First-principles data

When the reaction O-H* + FeCp2 → O-Fe(C5H5)* + CpH (first ligand exchange) on hydroxylated α-Al₂O₃(0001) with 15.3 bridging OH/nm² (1.37 nm² cell) is calculated with r²SCAN+rVV10, the ZPE(adsorbed state before reaction) − ZPE(separated reactants) is 0.02 eV and the change in zero-point energy from the separated reactants to the separated products is -0.11 eV.
We ran r²SCAN ΔSCF on r²SCAN+rVV10 geometries on an F atom (bonded to Mo; one of 2 alike) of intact adsorbed MoF6 on bare, unpassivated (100) MgO (coverage 0.71 per nm²) (remark: not checked against measurements; a bond of the surface opens; less sure, as electrons probably drifted into a level that the hole pulls down) and found that its chemical shift ΔEb of the fluorine 1s binding energy relative to fluorine bonded to molybdenum in MoF₆ vapour is -3.94 eV and its final-state contribution to the F 1s core-level shift relative to F bonded to Mo in gas-phase MoF₆ is -1.72 eV.
We ran HISS on an O vacancy holding one H in amorphous Sn-Zn oxide (Sn:Zn = 2:1) (remark: a learned potential made the glass; not checked against measurements; some of its traps are shallow in r2SCAN, and may ionise in a larger cell; at some sites another trap is over 1 eV lower) and found that its spread (1σ) of the +1/-1 defect transition level over sites is 0.35 eV and its standard deviation over sites of the transition level ε(+1/-1), including any exothermic hop at each charge is 0.32 eV.
When Al/Cu-terminated θ-CuAl₂(101) with adsorbed cyclo[CH₂CH₂CH₂CH₂CH₂] is calculated with detailed balance with unit sticking on optB88-vdW//rev-vdW-DF2 (remark: the same calculation in rev-vdW-DF2 missed its lab check on binding energies), the log10 k_des (s⁻¹) at 200 °C is 11.0, the log10 k_des (s⁻¹) at 300 °C is 11.7 and the log10 k_des (s⁻¹) at 400 °C is 12.2.
When an In atom (bonded to 5 O; 3.26 Å from the defect) at an O vacancy holding one H (charge +1; as H on metal; the missing O was bonded to 1 In and 3 Zn; nearest metals Zn at 1.7 Å, In at 1.9 Å, Zn at 2.2 Å, Zn at 2.7 Å and In at 3.3 Å) in amorphous InZnO_x (In/Zn = 1/2) is calculated with LAK on r²SCAN geometries (remark: such values missed their lab check, which had only other elements; a learned potential made the glass), the ¹¹⁵In NMR quadrupolar coupling parameter C_Q is 273 MHz.
When the reaction Ir(CH2CHCH2)3* → Ir(CH2CHCH2)2(CH2CCH2)* + H* on Ir(111) precovered with 7.4 O per nm² (1.61 nm² cell) is calculated with rev-vdW-DF2 (remark: this method missed its lab check on clean surfaces' barriers; the barrier may be far too high, as the path may not begin at the reactant's lowest pose; it binds differently on the clean surface), the TS energy shift, covered minus clean surface, gas-referenced is 0.48 eV.
When an ordered monolayer of the carboxylic acid C19H38O2 (R-COOH → RCOO* + ½ H2, R = octadecyl) on clean Pd(111) single-crystal surface (4.36 molecules per nm², 2 per cell) is calculated with r²SCAN+rVV10 on rev-vdW-DF2 geometries (remark: not checked against measurements; r2SCAN+rVV10's magnetism here may be an artefact), the grafting energy per molecule from the vapour onto the ungrafted surface (favourable when negative) is -1.98 eV and the work function of the unfunctionalized surface is 5.34 eV.
When an In atom (with a share of the trapped electrons; neighbours O at 2.09, 2.16, 2.23 and 2.49 Å; nearest metal In at 2.75 Å; 3.03 Å from the defect) at interstitial H (charge -1; as a hydroxyl; nearest metals Zn at 2.3 Å, Zn at 2.4 Å, In at 3.0 Å, Ga at 3.0 Å and In at 3.0 Å) in InGaZnO₄ (amorphous, quench rate = 270 K/ps) is calculated with r2SCAN meta-GGA (remark: a learned potential made the glass; metals trap two of the electrons, and in HSE06 such forms are almost never as stable as charge +1), the increase in s-electron count within the atomic sphere relative to the same atom without the defect is 0.08.
When CH₃OH* → CH₃O* + H* on Mo(321) already carrying 7.2 × 10¹⁴ Cl adatoms/cm² (1.11 nm² cell) is calculated with r²SCAN+rVV10//rev-vdW-DF2 (remark: the same calculation in rev-vdW-DF2 missed its lab check on clean surfaces' barriers), the barrier height from the adsorbed reactant to the transition state is 0.34 eV, the reverse activation barrier from the separately adsorbed products is 1.67 eV and the TS energy shift, covered minus clean surface, gas-referenced is 0.02 eV.
When WC [P-6m2] (WC-type structure, in compression along [10-10], other stresses relaxed) is calculated with r2SCAN meta-GGA (remark: past the first instability in r2SCAN), the ΔV/V0 at a compressive strain of 16% is -6.9 %, the ΔV/V0 at a compressive strain of 17% is -6.9 % and the ΔV/V0 at a compressive strain of 18% is -6.5 %.
We ran DD-PBE0 on HSE06 geometries on Hf-site Al paired with Hf-site Sc in ordered Hf₀.₅Zr₀.₅O₂ [Pc] (polar orthorhombic phase, Hf and Zr in alternate (001) planes, charge -1, spin 1/2, about C1 symmetry, nucleus: Al with 6 O at 1.91 to 2.01 Å, part of the defect, 1.91 Å from the atom with the most spin) (remark: this charge is never the stable one) and found that its ²⁷Al quadrupolar coupling constant is -3.85 MHz and its spin density integrated over the atom's Voronoi cell is -0.009 electrons.
We ran RPBE//rev-vdW-DF2 on atomic I on TaSi₂(101̄2), Si termination, precovered by 11.8 Si per nm² (1.53 nm² cell) (remark: the same calculation in rev-vdW-DF2 missed its lab check on clean surfaces; the surface itself rearranges) and found that its ΔΔE_ads vs. clean surface (positive = weaker binding) is -0.24 eV.